Crystal; Space group; System; Functional; Remark; Result
TiRh4ZnInGa; #119; -; SG4; doubtful: it includes the strain energy of another functional's geometry; energy of mixing from TiRh4Zn2Ga and TiRh4In2Ga in the P4/mmm structure 1.733 meV/atom
Ru2Rh3Pt4; C2/m; (100) surface, 16.4 Å film; r2SCAN meta-GGA; -; "mean distance to the nearest neighbour 2.637 Å; distance between the film's outermost nuclei 15.59 Å; shortest distance between two atoms 2.585 Å"